MACE-MPA-0+D3(BJ) (machine-learned potential) run on ZrTiO4 in I-4m2, -2% biaxial strain in the (001) plane finished: total energy per atom referenced to zero strain = 8.480 meV atom⁻¹, average of the two in-plane principal stresses (tension taken as positive) = -5.191 GPa
SevenNet-l3i5+D3(BJ) (machine-learned potential) run on trigonal ordered MoS0.25Se1.75 in P3m1, -0.8% biaxial strain in the (0001) plane finished: total energy per atom referenced to zero strain = 1.676 meV atom⁻¹, average of the two in-plane principal stresses (tension taken as positive) = -1.726 GPa
PET-OMAD-S (machine-learned potential) run on hexagonal titanium germanide (Ti5Ge3) in P63/mcm, -3% uniaxial strain along [1-100], other dimensions held finished: total energy per atom referenced to zero strain = 11.21 meV atom⁻¹, uniaxial stress (tension positive) = -7.875 GPa
SevenNet-0 (machine-learned potential) run on monoclinic titanium niobium chromium nitride (Ti3Nb2Cr3N8) in Pm, +3.6% biaxial strain in the (010) plane, other dimensions held finished: total energy per atom referenced to zero strain = 24.51 meV atom⁻¹, average of the two in-plane principal stresses (tension taken as positive) = 11.42 GPa
DFT (r2SCAN) run on GeSi2O6 in C222, +2.4% biaxial strain in the (100) plane finished: total energy per atom referenced to zero strain = 9.400 meV atom⁻¹, average of the two in-plane principal stresses (tension taken as positive) = 4.340 GPa
GFN1-xTB (tight binding) run on rhombohedral Ga2Al3P3As2 in R3m, +1.5% biaxial strain in the (0001) plane, other dimensions held finished: total energy per atom referenced to zero strain = 4.775 meV atom⁻¹, average of the two in-plane principal stresses (tension taken as positive) = 2.230 GPa
DFT (PBE) run on rhombohedral ordered In1.5Ga0.5O3 in R3, +1.5% shear strain between [11-20] and [0001] finished: total energy per atom referenced to zero strain = 0.506 meV atom⁻¹, τ = 0.869 GPa
CHGNet 0.3.0 (machine-learned potential) run on monoclinic indium gallium aluminum phosphide (InGa2AlP4) in Pm, +1% biaxial strain in the (010) plane finished: total energy per atom referenced to zero strain = 1.023 meV atom⁻¹, average of the two in-plane principal stresses (tension taken as positive) = 0.775 GPa
MACE-MPA-0 (machine-learned potential) run on orthorhombic magnesium aluminum arsenide (Mg10AlAs) in Amm2, +2.4% uniaxial strain along [010] finished: total energy per atom referenced to zero strain = 0.881 meV atom⁻¹, uniaxial stress (tension positive) = 0.475 GPa
rev-vdW-DF2 run on orthorhombic SnGeSeTe in Pmn21, -1% uniaxial strain along [001] finished: total energy per atom referenced to zero strain = 0.226 meV atom⁻¹, uniaxial stress (tension positive) = -0.228 GPa
DFT (r2SCAN) run on cadmium telluride (CdTe), -1.5% biaxial strain in the (001) plane finished: total energy per atom referenced to zero strain = 2.255 meV atom⁻¹, average of the two in-plane principal stresses (tension taken as positive) = -0.614 GPa
rigid-ion Morse (force field) run on trigonal magnesium zinc oxide (Mg5ZnO6) in P31m, +1.5% shear strain between [11-20] and [0001] finished: total energy per atom referenced to zero strain = 0.342 meV atom⁻¹, τ = 0.610 GPa
rigid-ion Morse (force field) run on ZrO2 in Pca21, +1.2% uniaxial strain along [100] finished: total energy per atom referenced to zero strain = 2.134 meV atom⁻¹, uniaxial stress (tension positive) = 4.909 GPa
PET-MAD-S 1.6 (machine-learned potential) run on monoclinic ordered Sc0.8In0.2N in C2/m, -1.5% uniaxial strain along [010] finished: total energy per atom referenced to zero strain = 3.059 meV atom⁻¹, uniaxial stress (tension positive) = -5.697 GPa
DFT (PBEsol) run on corundum-type In2O3 in R-3c, +1% biaxial strain in the (0001) plane finished: total energy per atom referenced to zero strain = 2.344 meV atom⁻¹, average of the two in-plane principal stresses (tension taken as positive) = 3.070 GPa
DFT (PBE) run on trigonal ordered Ga0.5Al0.5N in P3m1, +2% biaxial strain in the (0001) plane finished: total energy per atom referenced to zero strain = 11.20 meV atom⁻¹, average of the two in-plane principal stresses (tension taken as positive) = 7.872 GPa